Computed values

compound & symmetry & system & method & remark & result & expt. \\
\hline
MnFeGe & Pmmn & (001) facet, outermost layer Mn, subsurface Ge & r²SCAN & - & tensile surface stress averaged over directions 0.9 N/m & - \\
Bi$_{2}$InCrO$_{6}$ & P2$_{1}$/c & (001) facet, outermost layer BiO, subsurface O & r2SCAN+U & - & empty surface states below conduction bottom 0.31 eV; tensile surface stress averaged over directions 2.3 N/m & - \\
Mg$_{2}$FeIr$_{5}$B$_{2}$ & P4/mbm & (310) facet, outermost layer Mg, subsurface Mg and B and, on the other side, outermost layer Fe$_{2}$Ir$_{2}$B$_{2}$, subsurface Mg & r²SCAN & - & mean surface energy 2.37 J/m²; mean tensile surface stress averaged over directions 1.6 N/m & - \\
VS & Cmcm & (010) surface, ending in S over 2 V, from the bulk band edges & HSE & - & ionization energy 5.95 eV & - \\
YInF$_{6}$ & Fm$\bar{3}$m & S replacing F (S$_{F}$), Δμ at the growth limit of lowest defect ΔH$_{f}$ & r2SCAN with HSE06 band edges & further charges may be stable & formation energy with Fermi level in mid gap 2.16 eV & - \\
C2H7GdO8S & P-1 & (010) surface, ending in H (out of HO) over C (out of CH2O), H2O (out of CH2O), H, C, O (out of HO) and H, from the bulk band edges & HSE & - & electron affinity 1.14 eV & - \\
cubic Y$_{2}$O$_{3}$ & - & Ca replacing Y adjacent to the Y vacancy (Ca$_{Y}$–V$_{Y}$) & HSE & Ca_Y–v_Y(-4) may not be converged & transition level above valence band (-3/-4) 2.24 eV; transition level below conduction band (-3/-4) 3.41 eV & - \\
LaTe2 & P4/nmm & - & r2SCAN+rVV10 & - & states at Fermi level with spin-orbit coupling 0.19 per eV per atom & - \\
CdI2-type MgI$_{2}$ & P$\bar{3}$m1 & (10$\bar{1}$1) facet, outermost layer I, subsurface Mg & r2SCAN+rVV10 & - & outer atoms move out from slab middle (I) 0.02 Å & - \\
C$_{20}$H$_{4}$F$_{10}$O$_{6}$ & P2$_{1}$/c & H vacancy (V$_{H}$), on the 4e position, fractional coordinates 0.15, 0.67, 0.42 & DD-RSH-CAM & - & transition level above valence band (+1/0) 1.74 eV; transition level below conduction band (+1/0) 5.22 eV; transition level above valence band (0/-1) 5.42 eV; transition level below conduction band (0/-1) 1.54 eV & - \\
Sr$_{2}$NiScPO$_{3}$ & P4/nmm & (001) facet, outermost layer O, subsurface Sr & r²SCAN & - & work function 2.34 eV & - \\
Sr$_{11}$In$_{3}$Ga$_{4}$ & Fm$\bar{3}$m & (110) facet, outermost layer 2 In, subsurface 2 Sr and 4 Sr & r²SCAN & - & work function 2.76 eV & - \\
wurtzite CdTe & P63mc & interstitial H & r2SCAN+rVV10 with HSE06 band edges & - & transition level above valence band (+1/-1) 1.07 eV; transition level below conduction band (+1/-1) 0.54 eV & - \\
rock-salt YSb & Fm-3m & (110) surface, ending in half a plane of YSb over YSb & r2SCAN+rVV10 & - & surface energy 1.09 J/m² & - \\
bixbyite Lu$_{2}$O$_{3}$ & - & (111) facet, outermost layer 3 O, subsurface 3 O and 3 O, from the bulk band edges & r²SCAN & - & electron affinity 1.98 eV & Lu2O3 (Ia-3): electron affinity 2 eV \\
monoclinic HfO2 & P21/c & F on O's site next to S on O's site & HSE & F_O–S_O(+7) is lower with its parts further apart; F_O–S_O(+7) may not be converged; a level of F_O–S_O may be missing; shallow levels aren't counted & highest stable charge 7 e & - \\
Al$_{2}$GeO$_{5}$ & Cmcm & (100) facet, outermost layer Al$_{2}$GeO$_{5}$, subsurface Al$_{2}$GeO$_{5}$, from the bulk band edges & r²SCAN & - & ionization energy 7.25 eV & - \\
RhF$_{3}$ & R$\bar{3}$c & interstitial H atom (H$_{i}$) & r2SCAN with HSE06 band edges & - & unpaired electrons (charge +1) 0.00; unpaired electrons (charge 0) 1 & - \\
ZnSn0.125Si0.875P2 & I-42d & random alloy & r²SCAN & - & volume 19.4 Å³ per atom & - \\
LaTi$_{2}$O$_{5}$ & Pmmn & - & r2SCAN+U & - & formation energy -3.43 eV per atom & - \\
Cu$_{7}$Ag & Fm$\bar{3}$m & (111) facet, outermost layer Cu$_{3}$Ag, subsurface 4 Cu & r²SCAN & - & work function 4.70 eV & - \\
15R-ZnS & - & Cl replacing S (Cl$_{S}$), 3a site, fractional coordinates 0, 0, 0.58, growth limit where the defect forms most readily & r2SCAN with HSE06 band edges & - & formation energy with Fermi level in mid gap 0.32 eV & - \\
c-In$_{2}$O$_{3}$ & - & Si replacing In adjacent to the In vacancy (Si$_{In}$–V$_{In}$) & r²SCAN & the host may rearrange around Si_In–v_In(+1) & metastable transition level above valence band (+1/0) 1.16 eV & - \\
Ba3SrZn2W2O12 & R3m & Li on Sr's site, in the growth that favours it most & r2SCAN with HSE06 band edges & further charges may be stable & formation energy with Fermi level in mid gap 1.34 eV & - \\
Y$_{0.767}$Pb$_{0.233}$Te & Fm$\bar{3}$m & substitutionally disordered alloy & r2SCAN+rVV10 & The cell didn't keep the structure that is given, since its atoms moved up to 2.3 Å from their sites, the atoms of one kind of site moved 0.50 Å together and it was strained by 5%, so its values are those of a distorted form & volume 31.8 Å³ per atom & - \\
huntite-type YAl$_{3}$(BO$_{3}$)$_{4}$ & - & interstitial H atom (H$_{i}$) & HSE & - & transition level above valence band (+1/-1) 4.14 eV; transition level below conduction band (+1/-1) 3.23 eV & - \\
Ba$_{4}$Si$_{3}$Br$_{2}$ & P2$_{1}$/c & (010) facet, outermost layer Ba, subsurface Ba and Ba, from the bulk band edges & HSE & - & ionization energy 2.97 eV & - \\
sulvanite-type Cu$_{3}$VTe$_{4}$ & - & excess electron self-trapped as a small polaron & r2SCAN+rVV10 & no self-trapped carrier was found & trapping energy 0.00 eV & - \\
CaSnF$_{6}$ & R$\bar{3}$ & F vacancy (V$_{F}$) & HSE & - & transition level above valence band (+1/0) 5.55 eV; transition level below conduction band (+1/0) 2.60 eV; transition level above valence band (0/-1) 6.13 eV; transition level below conduction band (0/-1) 2.02 eV & - \\
Ba(OH)Br & Pnma & N replacing O (N$_{O}$), Δμ at the growth limit of lowest defect ΔH$_{f}$ & r2SCAN with HSE06 band edges & - & formation energy with Fermi level at valence band top (charge +3) -0.26 eV; formation energy with Fermi level at valence band top (charge +2) -0.48 eV; formation energy with Fermi level at valence band top (charge +1) 0.92 eV; formation energy with Fermi level at valence band top (charge 0) 3.33 eV; formation energy with Fermi level at valence band top (charge -1) 6.59 eV & - \\
AgCdInS$_{3}$ & Cm & N replacing S (N$_{S}$), 2a site, fractional coordinates 0.17, 0, 0.91, growth limit where the defect forms most readily & r2SCAN+rVV10 with HSE06 band edges & further charges may be stable & formation energy with Fermi level in mid gap 3.41 eV & - \\
Ti2OF5 & I4/mmm & (112) surface, ending in half a plane of Ti2F2 over OF3 & r²SCAN & - & work function 5.14 eV & - \\